First-principles data

| Compound | Space group | Case | Method | Remark | Result |
|---|---|---|---|---|---|
| CaCrO3 | Pnma | (001) surface, 10.5 Å film | vdW-DF-C09 | not the ground state; doubtful: it includes the strain energy of another functional's geometry | surface energy 1.45 J/m2 |
| Co4 Mo1 Pt1 | #216 | neutral Mo-on-Pt antisite defect, pure-element reservoirs, 24-atom supercell | r2SCAN-L | doubtful: it includes the strain energy of another functional's geometry | defect formation energy 0.09 eV |
| Pd2 Sn2 Y1(100) surface | #129 | thickness t = 4.4 Å | HSE06 | - | density of states within about 0.2 eV of the Fermi level 0.412 states/eV per atom |
| orthorhombic perovskite lanthanum indium oxide | - | Re dopant on an In site, substitution level 1/8 | DD-RSH-CAM | doubtful: differences from other cells or methods may come from unequal k-meshes, smearings or other settings | largest spin moment on one atom 1.279 μB |
| NbPtGe | P21/m | - | r2SCAN | - | density of states within about 0.4 eV of the Fermi level 0.473 states/eV per atom |
| As1 Np1 S1 | #129 | - | SOGGA | - | density of states within about 0.2 eV of the Fermi level 1.780 states/eV per atom; spin polarisation near the Fermi level 84.54 %; largest spin moment on one atom 3.533 μB |
| Au2 Hf1 Pd1 | #59 | - | PBEsol | without LO-TO splitting | top optical phonon 176 cm-1 |
| ordered Sn0.4375Ge0.125Si0.4375 | #3 | - | HSE06 | - | density of states within about 0.4 eV of the Fermi level 0.014 states/eV per atom |
| Br1 Nb2 Pt2 S7 | #8 | small pair separation | rVV10 | doubtful: the average over energy may be far from the value at the Fermi level itself, and can even change the other way | density of states within about 0.4 eV of the Fermi level 0.429 states/eV per atom |
| Mo3 Ta2(110) surface | #123 | thickness t = 4.5 Å | r2SCAN+SOC | - | calculated band gap 0.00 eV |
| Cu2 Ir1 Ni1(110) surface | #99 | thickness t = 3.7 Å | HSE12s | doubtful: it includes the strain energy of another functional's geometry | surface energy 1.15 J/m2 |
| Al2 Fe8 Si1(001) surface | #12 | thickness t = 15.8 Å | HSE06 | - | net moment 1.90 μB/atom |
| Ni1 P1 Sc1(001) surface | #62 | thickness t = 14.0 Å | HSE06 | - | density of states within about 0.2 eV of the Fermi level 0.269 states/eV per atom |
| Li1 Se2 V1(11-20) surface | #160 | thickness t = 6.7 Å | HSE06 | - | calculated band gap 1.08 eV |
| Cs2 Se4 Sn1 Zn1 | #121 | - | r2SCAN+D3(BJ)+SOC | - | energy of formation -1.01 eV/atom |
| Ba1 Bi2 O6 | #162 | - | mBEEF | doubtful: it includes the strain energy of another functional's geometry | energy of formation -1.58 eV/atom |